Calculated properties

[r2SCAN+rVV10] bilayer of α-In2Se3-type Al2Te3 (fourfold side down) with its upper layer shifted 5/12 of the cell's long diagonal from AbBcA AcCbA stacking, sites lettered from the bottom, anions in capitals, AbBcA BaAcB is at 1/3 (remark: not checked against measurements; rough, as the gap is nearly or fully closed): energy above the AbBcA BaAcB stacking = 9.39 meV per unit cell, spacing of the atomic planes bounding the van der Waals gap = 3.631 Å, electrostatic potential jump from the vacuum below to the vacuum above = -2528.5 mV